First-principles data

* Cd5Zr2S4Cl10 (P-3m1, #164): a calculation of effective masses (r²SCAN on HSE06+D3's structure, without spin-orbit coupling) holes' distance to the next band at their edge 0.00 eV, electrons' least distance to the next band, among the states near their edge 0.00 eV, holes' least distance to the next band, among the states near their edge 0.00 eV, distance from the electrons' edge to the other spin's 0.00 eV, distance from the holes' edge to the other spin's 0.00 eV
* CsCrSnSe4 (Pm): r²SCAN+rVV10 holes' distance to the next band at their edge 0.08 eV, electrons' least distance to the next band, among the states near their edge 1.10 eV, holes' least distance to the next band, among the states near their edge 0.00 eV
* SrSb2S4 (R-3m, #166): r²SCAN+rVV10 holes' distance to the next band at their edge 1.44 eV, electrons' least distance to the next band, among the states near their edge 0.25 eV, holes' least distance to the next band, among the states near their edge 0.41 eV, mean hole mass within the layers 1.51 mₑ
* LiAl7Si2N10 (P2_1, #4): r2SCAN holes' distance to the next band at their edge 0.00 eV, electrons' least distance to the next band, among the states near their edge 0.97 eV, holes' least distance to the next band, among the states near their edge 0.00 eV, distance from the electrons' edge to the other spin's 0.00 eV, distance from the holes' edge to the other spin's 0.00 eV
* TaO2I (Cmcm): r2SCAN holes' distance to the next band at their edge 0.31 eV, electrons' least distance to the next band, among the states near their edge 0.29 eV, holes' least distance to the next band, among the states near their edge 0.00 eV, mean hole mass within the layers in r2SCAN 0.68 mₑ
* tetragonal CsAuI3 perovskite (I4/mmm): r²SCAN+rVV10 holes' distance to the next band at their edge 0.57 eV, electrons' least distance to the next band, among the states near their edge 1.86 eV, holes' least distance to the next band, among the states near their edge 0.39 eV, distance from the electrons' edge to the other spin's 0.00 eV, distance from the holes' edge to the other spin's 0.00 eV
* InSCl (Pmmn, #59): r²SCAN+rVV10 holes' distance to the next band at their edge 0.96 eV, electrons' least distance to the next band, among the states near their edge 0.02 eV, holes' least distance to the next band, among the states near their edge 0.75 eV, distance from the electrons' edge to the other spin's 0.00 eV, distance from the holes' edge to the other spin's 0.00 eV, mean hole mass within the layers 0.59 mₑ
* strontium nitride iodide (R-3m, #166): r²SCAN+rVV10 holes' distance to the next band at their edge 0.04 eV, electrons' least distance to the next band, among the states near their edge 1.23 eV, holes' least distance to the next band, among the states near their edge 0.00 eV, distance from the electrons' edge to the other spin's 0.00 eV, distance from the holes' edge to the other spin's 0.00 eV
* TlGeSbO6 (P312): r2SCAN holes' distance to the next band at their edge 0.46 eV, holes' least distance to the next band, among the states near their edge 0.10 eV, distance from the electrons' edge to the other spin's 0.00 eV, distance from the holes' edge to the other spin's 0.00 eV
* CsSn2I5 (I4/mcm): r²SCAN+rVV10 holes' distance to the next band at their edge 0.18 eV, electrons' least distance to the next band, among the states near their edge 0.74 eV, holes' least distance to the next band, among the states near their edge 0.00 eV
* Zn3SeS2 (Pmn2_1, #31): r2SCAN holes' distance to the next band at their edge 0.49 eV
* beta-tellurium trioxide: r2SCAN holes' distance to the next band at their edge 0.10 eV, electrons' least distance to the next band, among the states near their edge 4.98 eV, holes' least distance to the next band, among the states near their edge 0.00 eV, distance from the electrons' edge to the other spin's 0.00 eV, distance from the holes' edge to the other spin's 0.00 eV
* Ag3IrNb2S6 (R-3m, #166): r²SCAN+rVV10 holes' distance to the next band at their edge 0.00 eV, electrons' least distance to the next band, among the states near their edge 0.30 eV, holes' least distance to the next band, among the states near their edge 0.00 eV, mean mass of the heavier carrier 0.64 mₑ, contrast between the electrons' and the holes' directions 17.6
* Sn2SiSe4 (Pc, #7): r2SCAN holes' distance to the next band at their edge 0.05 eV, electrons' least distance to the next band, among the states near their edge 0.02 eV, holes' least distance to the next band, among the states near their edge 0.02 eV, distance from the electrons' edge to the other spin's 0.00 eV, distance from the holes' edge to the other spin's 0.00 eV, mean mass of the heavier carrier 0.93 mₑ
* Ba3O2(O2) (I4/mmm): r2SCAN holes' distance to the next band at their edge 0.01 eV, electrons' least distance to the next band, among the states near their edge 0.91 eV, holes' least distance to the next band, among the states near their edge 0.00 eV
* Sr2FeO3 (Immm, #71): r2SCAN holes' distance to the next band at their edge 1.00 eV